Computed values

B2 NiMn (Pm-3m), +2% uniaxial strain along [001], other dimensions held
functional: r2SCAN
net moment: 2.42 μB/atom

Fe4S5 (Cmcm)
functional: HSE06
remark: doubtful: the result may owe much to the strain of another method's geometry
net moment: 0.85 μB/atom

MnFe5Pd2 (I4/mmm)
functional: optPBE-vdW
net moment: 2.14 μB/atom

CrS (P63/mmc), +2.4% biaxial strain in the (0001) plane
functional: BEEF-vdW
net moment: 0.00 μB/atom